Simulation summary

| formula | system | method | remark | E_vac(with adsorbate) − E_vac(without adsorbate) [eV] |
|---|---|---|---|---|
| amorphous SiO2 with 4.1 Si-CH3 per nm² | reacted HfI4 (split into HfI3 (on O) and I (on Si)), coverage 0.69 per nm² | r2SCAN on r2SCAN+rVV10 geometries | one small patch, and a learned potential made the glass; other products may be lower | 0.63 |